Computed values

r²SCAN+rVV10 gives Nb2S (P4/nmm, No. 129) a rigidity modulus of 61 GPa and an E-modulus of 151 GPa. DFT (r2SCAN) gives Sr23LuZr4O32 (Cmmm, No. 65) a rigidity modulus of 58 GPa and an E-modulus of 143 GPa. DFT (r2SCAN) gives Ce4Sb3 (I-43d) a rigidity modulus of 33 GPa and an E-modulus of 82 GPa. DFT (r2SCAN) gives Y2Sc2O (P4/mmm) a rigidity modulus of 46 GPa and an E-modulus of 113 GPa. DFT (r2SCAN) gives LuHfN2 (R-3m) a rigidity modulus of 179 GPa and an E-modulus of 428 GPa. DFT (r2SCAN) predicts that TmFe2B2 (I4/mmm) has a rigidity modulus of 101 GPa and an E-modulus of 257 GPa. DFT (r2SCAN) predicts that Zr2ON2 (Ibca, No. 73) has a rigidity modulus of 100 GPa and an E-modulus of 260 GPa. r²SCAN+U gives Ba7W16SbO48 (P1) a rigidity modulus of 29 GPa and an E-modulus of 78 GPa. DFT (r2SCAN) predicts that CdZnSb2 (P212121, No. 19) has a rigidity modulus of 26 GPa and an E-modulus of 67 GPa. r²SCAN+rVV10 predicts that LaRhZn (Pnma) has a rigidity modulus of 28 GPa and an E-modulus of 77 GPa. r²SCAN+rVV10 predicts that langasite-type La3Ga5ZrO14 has a rigidity modulus of 49 GPa and an E-modulus of 131 GPa. r²SCAN+rVV10 gives Cu2HfTe3 (C2/m, No. 12) a rigidity modulus of 28 GPa and an E-modulus of 72 GPa. DFT (r2SCAN) gives NaNi2Se2 (P-3m1) a rigidity modulus of 23 GPa and an E-modulus of 56 GPa. r²SCAN+rVV10 predicts that La4SnBi2 (I-42d, No. 122) has a rigidity modulus of 27 GPa and an E-modulus of 69 GPa. DFT (r2SCAN) gives Ni6CuZn3 (P21/m, No. 11) a rigidity modulus of 63 GPa and an E-modulus of 170 GPa. DFT (r2SCAN) predicts that Ti2VC3 (Pnma, No. 62) has a rigidity modulus of 209 GPa and an E-modulus of 503 GPa. DFT (r2SCAN) gives LiSi3P3 (Pmc21, No. 26) a rigidity modulus of 22 GPa and an E-modulus of 54 GPa. DFT (r2SCAN) predicts that TiCoPt2 (P4/mmm, No. 123) has a rigidity modulus of 126 GPa and an E-modulus of 319 GPa. r²SCAN+U gives CaMg30TiO32 (P4/mmm, No. 123) a rigidity modulus of 129 GPa and an E-modulus of 306 GPa. DFT (r2SCAN) predicts that Hf3Sb (I-4) has a rigidity modulus of 56 GPa and an E-modulus of 147 GPa. r²SCAN+rVV10 gives uzonite (As4S5) a rigidity modulus of 9 GPa and an E-modulus of 21 GPa. r²SCAN+rVV10 predicts that Mn4FeGa (C2/m, No. 12) has a rigidity modulus of 76 GPa and an E-modulus of 183 GPa. r²SCAN+rVV10 gives AgMgInSe3 (C2221) a rigidity modulus of 14 GPa and an E-modulus of 38 GPa. r²SCAN+U+rVV10 predicts that FeVSbO6 (P42nm, No. 102) has a rigidity modulus of 114 GPa and an E-modulus of 294 GPa.